## the reaction Mo((CH3)3CN)2(N(CH3)2)2(NH)* → Mo((CH3)3CN)2(N(CH3)2)(NH)* + N(CH3)2* on Mo/N-terminated β-Mo2N(001)
RPBE//rev-vdW-DF2 results
remark: this method puts whole depositions too far uphill; the program warned about an electronic state
reaction energy (each species adsorbed separately): -1.32 eV

## monoclinic ZrO2 (P21/c), C on O's site, charge +3, at a 3-fold site of O, C1 symmetry
HSE06 at r2SCAN's lattice results
mean distance from C to 2 O neighbours (for the defect's C): 1.379 Å

## Si(100)-(2×1), with one H on each dimer atom, full inhibitor layer of butylphosphonic acid (bound by BuPO3H2 + H* → PC4H10O3* + H2), 1.18 nm² cell, 5.1 molecules per nm²
r2SCAN+rVV10 results
remark: this layer may not form
mean length of the O-Si bonds to the surface: 1.68 Å
change in the cell's dipole moment from the uninhibited surface (positive if its positive end points outward): 0.43 e Å

## atomic Si adlayer on Ru(10-15), 1.35 nm² cell
rev-vdW-DF2 results
mean formation energy per adsorbate (0.7 per nm², against SiH4(g) and H2(g)): -2.31 eV
mean formation energy per adsorbate (3.0 per nm², against SiH4(g) and H2(g)): -2.15 eV
mean formation energy per adsorbate (5.9 per nm², against SiH4(g) and H2(g)): -2.02 eV
mean formation energy per adsorbate (7.4 per nm², against SiH4(g) and H2(g)): -1.89 eV
mean formation energy per adsorbate (8.9 per nm², against SiH4(g) and H2(g)): -1.75 eV
mean formation energy per adsorbate (11.8 per nm², against SiH4(g) and H2(g)): -1.53 eV